Calculated properties

PET-MAD-S 1.6 (machine-learned potential) run on YLaMg [Cmcm] finished: formation energy per atom = -0.07 eV/atom
vdW-DF3-opt1 run on AlAu₂Mg [Cm] (remark: doubtful: it includes the strain energy of another functional's geometry) finished: formation energy per atom = -0.48 eV/atom
SOGGA run on Hg₈S₆TeSe [Pm] finished: formation energy per atom = -0.15 eV/atom
r2SCAN-L run on ordered ScTe₀.₅Se₀.₅ [P6̄m2] finished: formation energy per atom = -1.46 eV/atom
MACE-MPA-0 (machine-learned potential) run on BiAlCu₂O₆ [R3] finished: formation energy per atom = -1.31 eV/atom
DFT-PBEsol run on PtRhMo₂ [Pmmm] finished: formation energy per atom = -0.27 eV/atom
DFT-PBEsol run on tantalum hemihydride (Ta₂H) [I4₁/amd] finished: formation energy per atom = -0.14 eV/atom [experiment: Ta2H (phase not stated): formation enthalpy -0.113 eV/atom (single crystal, 298 K)]
WC run on ordered Sr₁.₅Ca₀.₅Zn [P4/mmm] finished: formation energy per atom = -0.08 eV/atom
vdW-DF3-opt1 run on BaSr7Si16 [Pm] (remark: doubtful: it includes the strain energy of another functional's geometry) finished: formation energy per atom = -0.37 eV/atom
PET-OMat-S (machine-learned potential) run on VFeP [P63/mmc] finished: formation energy per atom = -0.47 eV/atom
DFT-r2SCAN run on ordered In₀.₇₅Al₀.₂₅Bi [P4̄m2] finished: formation energy per atom = -0.05 eV/atom
SevenNet-0+D3(BJ) (machine-learned potential) run on In₂Y₄O₉ [Cm] finished: formation energy per atom = -2.94 eV/atom